{"formula": "CdHfF6", "case": "(001) film, about 8 Å thick, with Br for the outermost F", "xc": "DFT-LDA", "calculated minimum direct band gap [eV]": 2.793}
{"formula": "La4GeAs2", "sg": "I-42d", "xc": "r2SCAN meta-GGA", "unit-cell edge length a [Å]": 9.285, "lattice constant c [Å]": 9.272}
{"formula": "YCu4Ga8", "sg": "C2/m", "xc": "HISS", "D(E) averaged from about 0.4 eV below to about 0.4 eV above E_F [states/eV per atom]": 0.219}
{"formula": "Ga3Al2As2Sb3", "sg": "I-4m2", "case": "(100) surface, 4.2 Å thick", "xc": "HLE17", "remark": "doubtful: the cells may differ in a second way, such as a distortion that only some of them made, so their differences needn't come from the stated change", "ionization potential (IP) [eV]": 6.1}